an In vacancy with added H near the interface of amorphous Al2O3 on amorphous In3GaZn2O8 (2.3 Å into the amorphous In3GaZn2O8 from interface 1) was studied in HSE06 hybrid DFT (remark: one site in one model; the defect moves or rebonds away from this site), where its M_tot (spin) for charge state +2 equals 0.00 μB, its nearest-neighbor distance of the H atom, to O, charge state +2 equals 0.972 angstrom and its atomic charge of H in the intrinsic atomic orbital basis, charge state +2 equals 0.39 e. Sn adatom on free-standing monolayer 2H-WSe2 was studied in HSE06 hybrid DFT (remark: such sites, shapes and spins missed their lab check), where its total spin magnetization for charge state +2 equals 0.0 μB, its shortest Sn–Se interatomic distance at charge +2 equals 2.73 angstrom, its Sn height above the top atomic layer in charge state +2 equals 1.86 angstrom, its Bader charge of Sn for the defect in charge state +2 equals 1.08 e, its total spin magnetization for charge state +1 equals 1 μB and its shortest Sn–Se interatomic distance at charge +1 equals 2.81 angstrom. Within HSE06 hybrid DFT, Mo on Te's site beside a vacancy of Te across the layer in free-standing monolayer 2H-MoTe2 (remark: the spin is unsure; may be a broken-symmetry spin state; such sites, shapes and spins missed their lab check) is found to have a total spin magnetization for charge state 0 of 0.0 μB. an O vacancy with added 2 Cl near the interface of amorphous SiO2 on amorphous InGaZnO4 (model 2) (1.2 Å into the amorphous InGaZnO4 from interface 1) was studied in HSE06 hybrid DFT (remark: one site in one model), where its M_tot (spin) for charge state +2 equals 0.00 μB. one O2 molecule on free-standing monolayer 1H-MoS2 with one S vacancy in the upper face (in its physisorption well on the upper side) was studied in RPBE-D3(0) on r²SCAN+rVV10 geometries (remark: the molecule can also react with the sheet), where its total magnetization equals 2 μB. A Si dangling bond (backed by two Si and one Ge, a model of the Pb1 centre) near the interface of SiO2 on strained Si0.5Ge0.5(001), lattice-matched in-plane to Si (1.0 angstroms inside the Si0.5Ge0.5 from interface 1) was studied in HSE06 hybrid DFT (remark: one site in one model), where its M_tot (spin) for charge state 0 equals 1 μB, its minimum bond length at the Si atom (Si–Si bond), charge state 0 equals 2.312 angstrom, its atomic charge of Si in the intrinsic atomic orbital basis, charge state 0 equals -0.09 e and its largest Hirshfeld atomic magnetic moment, on Si, in charge state 0 equals 0.57 μB. O interstitial near the amorphous Al2O3/amorphous InGa3Zn2O8 interface (amorphous InGa3Zn2O8 layer, 1.6 Å away from interface 2, bonded to 1 oxygen when the charge is +2, and to 2 gallium and 1 zinc when it is -2) was studied in HSE06 hybrid DFT (remark: one site in one model), where its M_tot (spin) for charge state +2 equals 2 μB, its minimum bond length at the O atom (O–O bond), charge state +2 equals 1.193 angstrom, its atomic charge of O in the intrinsic atomic orbital basis, charge state +2 equals 0.06 e and its largest Hirshfeld atomic magnetic moment, on O, in charge state +2 equals 0.93 μB. substitutional B on the Se site in freestanding InSe monolayer was studied in HSE06 hybrid DFT (remark: such sites, shapes and spins missed their lab check), where its total spin magnetization for charge state +2 equals 1 μB, its shortest B–In interatomic distance at charge +2 equals 2.24 angstrom, its Bader charge of B for the defect in charge state +2 equals -0.76 e, its total spin magnetization for charge state +1 equals 0.0 μB, its shortest B–In interatomic distance at charge +1 equals 2.21 angstrom and its Bader charge of B for the defect in charge state +1 equals -0.77 e. an O vacancy near the interface of a Hf0.5Zr0.5O2 and SiO2 bilayer on Si(001), Hf0.5Zr0.5O2 outermost (2.3 Å into the amorphous SiO2 from interface 3, the second interface of SiO2 with Hf0.5Zr0.5O2, at a site bonded to 2 Si) was studied in HSE06 hybrid DFT (remark: one site in one model), where its M_tot (spin) for charge state +2 equals 0.00 μB and its shortest Si–Si internuclear distance across the vacancy with defect charge q = +2 equals 6.16 angstrom. a regular Si-Si bond near the SiO2/Si(001) interface (model 3) (1.6 Å into the Si from interface 1, at a site bonded to 1 O + 3 Si) was studied in HSE06 hybrid DFT (remark: one site in one model), where its M_tot (spin) for charge state +1 equals 1 μB, its shortest Si–Si internuclear distance across the vacancy with defect charge q = +1 equals 2.70 angstrom and its largest Hirshfeld atomic magnetic moment, on Si, in charge state +1 equals 0.41 μB. an O vacancy close to the o-Hf0.5Zr0.5O2(100)/a-SiO2 heterointerface (4.4 Å deep in the a-SiO2 layer measured from interface 1, bonded to 2 Si) was studied in HSE06 hybrid DFT (remark: one site in one model), where its M_tot (spin) for charge state 0 equals 0.00 μB and its shortest Si–Si internuclear distance across the vacancy with defect charge q = 0 equals 5.86 angstrom. Within HSE06 hybrid DFT, an O vacancy near the interface of SiO2 on the polar faces of GaN (interface 2, GaN (000-1) (N face)/amorphous SiO2, d = 1.4 Å into the SiO2, site bonded to 2 Si atoms) (remark: one site in one model) is found to have a M_tot (spin) for charge state +1 of 1 μB, a shortest Si–Si internuclear distance across the vacancy with defect charge q = +1 of 3.59 angstrom and a largest Hirshfeld atomic magnetic moment, on Si, in charge state +1 of 0.47 μB.